First-principles data

* ordered Hg0.5Zn0.5Se (No. 122): SCAN+rVV10 computed Eg^dir 0.318 eV